{"compound": "SnGeSi₄N₈", "space_group": "I4̄, #82", "method": "vdW-DF-cx", "formation energy [eV/atom]": -0.81}
{"compound": "Ti3Au5", "space_group": "P4/mmm", "method": "PET-OMat-S (machine-learned potential)", "remark": "without LO-TO splitting", "highest zone-center phonon [cm-1]": 219}